Simulation summary

cubic MnRbF3 by MACE-MPA-0 (machine-learned potential) (remark: not the ground state) → volume 16 Å³/atom
CuAu-ordered GaP0.5As0.5, +1% (100) biaxial strain by PBE → volume 23 Å³/atom
ZrNiF6 (Fm-3m, cubic) by PET-OMat-S (machine-learned potential) → volume 16 Å³/atom
MoNbSe3Te (P3m1, trigonal) by LDA → volume 21 Å³/atom